We ran PBEsol on r2SCAN geometries on the recoil ejection of H from the surface of silicon (100) (clean p(2×2) asymmetric-dimer starting surface, HBr uptake 1.7 nm⁻²) (H coordinated to 1 Si of the surface, topmost atom 0.64 Å higher, H kicked straight out along the normal, lateral cell area 1.18 nm², 0 K) (remark: the same calculation in r2SCAN missed its lab check on differences between elements' cohesive energies) and found that its energy cost of removing a neutral hydrogen atom with all atomic positions fixed is 3.49 eV.

When the recoil ejection of O from the surface of bare hexagonal La2O3(0001) (O recoil perpendicular to and away from the surface, outermost site, 3 O–La surface bonds, cell area 1.20 nm², 0 K) is calculated with r2SCAN+rVV10 on r2SCAN geometries (remark: not checked against measurements; may be of another electronic state than r2SCAN's), the energy cost of removing a neutral oxygen atom with all atomic positions fixed is 9.95 eV.

We ran r2SCAN+rVV10 on r2SCAN geometries on the recoil ejection of HfF3 from the surface of fluorinated monoclinic HfO2(001), with 7.6 bridging F per nm², then modified (added HF: 0.9 per nm²) (outward-normal kick to the whole HfF3 group incl. shared ligands, 4 Hf-O and 2 F-Hf bonds to the surface, Hf 1.74 Å below the highest atom, 1.06 nm² cell, 0 K) (remark: not checked against measurements) and found that its frozen-geometry removal energy E_rem of neutral HfF3 is 14.46 eV.

We ran PBEsol on r2SCAN geometries on the recoil ejection of MoF from the surface of monolayer of MoS2, then modified (S replaced by F: 8.6 per nm²) (kick along the outward normal to the group MoF as a whole with ligands that it shared with its neighbours, which has 3 Mo-S, 2 Mo-F and 2 F-Mo bonds to the surface and whose Mo lies 1.90 Å below the highest atom, 1.40 nm² cell at 0 K) (remark: not checked against measurements) and found that its frozen-geometry removal energy E_rem of neutral MoF is 10.86 eV.

We ran r2SCAN on the recoil ejection of W from the surface of initially bare W(110), then modified (added F: 7.1 per nm²) (kick along the outward normal to the W atom, which has 10 W-W and 2 W-F bonds to the surface and lies 1.55 Å below the highest atom, 0.85 nm² cell at 0 K) (remark: this method missed its lab check on differences between elements' cohesive energies; the free atom's calculated spin isn't the real one's) and found that its energy cost of removing a neutral tungsten atom with all atomic positions fixed is 9.70 eV.

We ran r2SCAN+rVV10 on r2SCAN geometries on the recoil ejection of O from the surface of rearranged form of fluorinated β-Ga2O3(010), with terminal F and bridging F (O bound to the surface by 3 O-Ga bonds and 1.75 Å lower than the top atom of the slab, kicked 50° off the outward normal along a random unobstructed azimuth, 1.37 nm² lateral cell, 0 K) (remark: not checked against measurements) and found that its energy cost of removing a neutral oxygen atom with all atomic positions fixed is 8.09 eV.

We ran RPBE on r2SCAN geometries on the recoil ejection of Si(OH) from the surface of 4H-SiC(0001), with one OH on each top Si atom (Si(OH) recoiling as a unit along the outward normal, bound to the surface by 3 Si–C bonds, its Si initially 2.06 Å below the uppermost atom, 0.98 nm² supercell at 0 K) (remark: not checked against measurements) and found that its frozen-geometry removal energy E_rem of neutral Si(OH) is 8.93 eV.

We ran RPBE on r2SCAN geometries on the recoil ejection of Cl from the surface of clean Mo(110) surface after addition of 10.7 Cl/nm² (momentum imparted along the outward normal to the topmost atom, Cl, held to the surface by 1 Cl-Mo bond, 0.84 nm² surface cell at 0 K) (remark: the same calculation in r2SCAN missed its lab check on differences between elements' cohesive energies) and found that its energy cost of removing a neutral chlorine atom with all atomic positions fixed is 2.81 eV.